compound; symmetry; system; measured; functional; remark; result
hexagonal tungsten silicide; -; (0001)-oriented surface, 4.4 Å film; WSi2 (I4/mmm): work function = 4.62 eV; DFT (PBE); -; workfunction 4.48 eV
SrAlSnH; No. 156; -; -; DFT (r2SCAN); -; "cell length a 4.494 angstrom; lattice parameter c 5.127 angstrom; density 4.340 g/cm^3; average distance from each atom to its closest neighbor 2.187 angstrom; shortest interatomic distance 1.718 angstrom"
SnSi4GeC4; Cm; -; -; DFT (LDA); -; calculated energy gap 0.00 eV
Y₃AlO₆; No. 36; -; -; SevenNet-0 (machine-learned potential); -; volume 13.4 Å³/atom
ordered Hf₀.₂₅Zr₀.₇₅O₂; No. 25; neutral vacant zirconium site (VZr) (site 2 of 2), 24-atom cell; -; DFT (PBE); doubtful: the moment doesn't fit the electron count, so bands are partly filled on this k-mesh; "total spin magnetic moment of the cell 3.028 μ_B; maximum local spin moment 0.543 μ_B"
Cs₂PbSnCl₆; No. 225; -; -; PET-MAD-S 1.6 (machine-learned potential); -; "isotropic Poisson ratio (VRH) 0.324; polycrystalline longitudinal sound velocity 3.132 km/s; isotropic aggregate VS 1.597 km/s; Debye temperature from elastic constants 162.1 K"
KMgBi; No. 129; (100)-oriented surface, 9.7 Å film; -; DFT (PBEsol); -; CBM depth below vacuum 2.96 eV
tellurium-I; -; (0001)-oriented surface, 9.9 Å film; -; SCAN; doubtful: it includes the strain energy of another functional's geometry; surface energy per unit area 0.46 J m-2